Q: What does ωB97X-D3(BJ) give for an intermediate in the gas-phase formation of Ga(C2H5)2(CH3) and In(C2H5)(CH3)2 from Ga(C2H5)3 and In(CH3)3 via ligand exchange (off-path singlet with both the original and the newly formed bonds)?
A: The Ga–C distance (bond broken in the reaction) is 2.13 Å, the Ga–C Mayer BO (bond cleaved in the reaction) is 0.65, the In–C distance (bond broken in the reaction) is 2.32 Å, the In–C Mayer BO (bond cleaved in the reaction) is 0.57, the d(Ga–C) for the bond formed by the reaction is 2.26 Å and the Mayer bond order of the new Ga–C bond made by the reaction is 0.52.